compound & symmetry & functional & formation energy [eV per atom] \\
\hline
orthorhombic Al$_{3}$PAs$_{2}$ & Cmc2$_{1}$ & PET-OMat-S (machine-learned potential) & -0.53 \\
trigonal Sb$_{2}$GaN$_{2}$As & P3m1 & r2SCAN meta-GGA & 0.39 \\